r2SCAN predicts that LiNbFe2P2 in Pmma, #51 (element: Nb) has a principal EFG component Vzz at Nb of -6.50 10²¹ V/m², a niobium quadrupole asymmetry parameter of 0.94, a quadrupole coupling of ⁹³Nb of 50.32 MHz and a highest ⁹³Nb NQR frequency of 7.75 MHz.